Simulation summary

compound  system  theory  remark  result
dimer-reconstructed Si(100)-(2×1) surface with each dimer atom capped by one F  etch step (*Si)2SiF2 + F2(g) → (*Si)SiF3 + *SiF (F2 breaking the Si-Si back bond; once the site has reacted with 1 F2), 1.18 nm² surface cell  r²SCAN+rVV10  not checked against measurements  reaction energy with the separated reactants as the zero of energy -7.54 eV; ΔE (separated reactants → product, best site) -7.90 eV
SiCl2SiCl3* → SiCl3* + SiCl2* on Si-terminated IrSi(011) (lattice parameters b < a < c)  -  rev-vdW-DF2  not checked against measurements  reaction energy for separately adsorbed reactants and products -1.36 eV
reaction AlCpI2* → AlI2* + (Cp)* on Al/Sc-terminated Al3Sc(111)  -  RPBE//rev-vdW-DF2  this method puts whole depositions too far uphill  reaction energy for separately adsorbed reactants and products -0.45 eV
otherwise clean Ge(001)-2×1, strained by −3.0% in its plane  reaction Cl* + H* → HCl(g) (recombinative desorption) at neighbouring atoms of two dimers in one row (Ge-Cl and Ge-H), 2.41 nm² cell  r²SCAN+rVV10  not checked against measurements; a state with two lone dangling bonds may have a lower, spin-polarized form  overall reaction energy, products separated 1.72 eV; ΔE(ads. products), pre-desorption reaction energy 1.29 eV; desorption energy of the gaseous product 0.43 eV
reaction CO* → C* + O* on Al-terminated θ-CuAl2(001) precovered with 10.9 O per nm²  surface cell area 1.46 nm²  r²SCAN+rVV10//rev-vdW-DF2  not checked against measurements; the surface itself rearranges; the layer rearranges into a higher form than its reference, and a lower one may exist; an adsorbed state may be short-lived; the layer has a lower arrangement that the search missed; may include a further rebuilding of the surface  reaction energy for separately adsorbed reactants and products -2.99 eV
Ta((CH3)3CNH2)(NH2)(ad) → Ta(NH2)(ad) + (CH3)3CNH2(ad) (ε-TaN(10-11) slab, N termination)  -  r²SCAN+rVV10//rev-vdW-DF2  this method puts whole depositions too far uphill  reaction energy for separately adsorbed reactants and products -0.25 eV
reaction Ti(N(CH3)2)3(Cp)* → Ti(N(CH3)2)3* + (Cp)* on Al-terminated γ-TiAl(110)  -  rev-vdW-DF2  this method puts whole depositions too far uphill  reaction energy for separately adsorbed reactants and products -0.98 eV
reaction Ru(acac)2(CO)2* → Ru(CH3C(O)CC(CH3)O)(acac)(CO)2* + H* on Ru/Si-terminated CsCl-type RuSi(110)  acac: acetylacetonate  rev-vdW-DF2  this method puts whole depositions too far uphill  reaction energy for separately adsorbed reactants and products -0.72 eV
N(CH3)3 loss from AlH(N(CH3)3)* to give AlH* + N(CH3)3* on Al3Ti(110) (Al-terminated)  -  RPBE//rev-vdW-DF2  this method puts whole depositions too far uphill  reaction energy for separately adsorbed reactants and products 0.00 eV
CH3NCH* dissociation to CH3NC* + H* on Si-terminated RhSi(011), a MnP-type structure indexed with b < a < c  -  r²SCAN+rVV10//rev-vdW-DF2  not checked against measurements  reaction energy for separately adsorbed reactants and products 0.73 eV
the reaction CH2CHCH* + O* → CH2CHC* + OH* on Ru(0001)  -  rev-vdW-DF2  not checked against measurements  reaction energy for separately adsorbed reactants and products 0.38 eV
Ru(0001) surface covered by disordered RuO2 with 3.8 OH/nm² (Ru native-oxide model)  reaction OH* + H2 → H* + H2O, 1.57 nm² supercell  RPBE//r²SCAN+rVV10  not checked against measurements; its electronic state is in doubt; one patch of a glass that a learned potential made  energy change of reaction from isolated reactants to adsorbed products -0.38 eV; ΔE, separated reactants → separated products 0.23 eV; desorption energy of the gaseous by-product 0.61 eV